Simulation summary

1. Zr<sub>2</sub>Mo<sub>5</sub>CrN<sub>8</sub> (#10), +3.6% equibiaxial strain in (001): LDA net magnetization 0.00 Bohr magnetons per atom
2. GeGa<sub>2</sub>Se<sub>2</sub>Te<sub>2</sub> (#119): PBE V/N 25.5 Å³ per atom
3. AuAg<sub>2</sub>Sn<sub>3</sub> (#42), -1% [100] uniaxial strain: PBE+D3(BJ) calculated E<sub>g</sub> 0.00 eV
4. Ga<sub>4</sub>As (#215): rev-vdW-DF2 (remark: without LO-TO splitting) highest phonon wavenumber at q = 0 (without LO–TO splitting) 239 cm-1
5. ZrGe2O6 (C222): rigid-ion Morse (force field) V/N 20.2 Å³ per atom
6. Na<sub>2</sub>PtO<sub>6</sub> (#148), under 6 GPa pressure: PBE relative volume change -7.827 %
7. γ-Nb<sub>4</sub>N<sub>3</sub>, +2% equibiaxial strain in (100): PET-OMat-S (machine-learned potential) strain energy 17.09 meV/atom, mean in-plane stress σ<sub>∥</sub> (positive = tensile) 10.54 GPa
8. Ge2SiN4 (Cc), -1.5% biaxial strain in the (010) plane: PBEsol lattice parameter a 6.652 angstrom, b lattice parameter 9.578 angstrom, c lattice constant 5.719 angstrom, crystal density 5.129 g/cm^3, average nearest-neighbor distance 1.777 angstrom, shortest bond length from Si to its first coordination sphere 1.740 angstrom